{"formula": "TaZrCN", "sg": "P63mc", "xc": "DFT (r2SCAN)", "calculated Eg [eV]": 0.00}